First-principles data

Crystal  Symmetry  Theory  Result
Sr5Nb5O17  Pnnm  r²SCAN  states at the Fermi level per eV per atom of its element (Sr 4d) 0.019; states at the Fermi level per eV per atom of its element (Nb 4d) 0.62; states at the Fermi level per eV per atom of its element (O 2p) 0.034
Sr3Ir4Ge4  I-43m  r²SCAN  states at the Fermi level per eV per atom of its element (Sr 4d) 0.47; states at the Fermi level per eV per atom of its element (Ir 5d) 0.67; states at the Fermi level per eV per atom of its element (Ge 4s) 0.068; states at the Fermi level per eV per atom of its element (Ge 4p) 0.42
RuTl₆O₆  R3̄, rhombohedral  r²SCAN  states at the Fermi level per eV per atom of its element (Tl 6s) 0.055; states at the Fermi level per eV per atom of its element (Tl 6p) 0.054; states at the Fermi level per eV per atom of its element (Ru 4d) 0.56; states at the Fermi level per eV per atom of its element (O 2p) 0.17
Ti2CoGe2  C2/m  r²SCAN  states at the Fermi level per eV per atom of its element (Ti 3d) 1.00; states at the Fermi level per eV per atom of its element (Co 3d) 0.93; states at the Fermi level per eV per atom of its element (Ge 4s) 0.010; states at the Fermi level per eV per atom of its element (Ge 4p) 0.13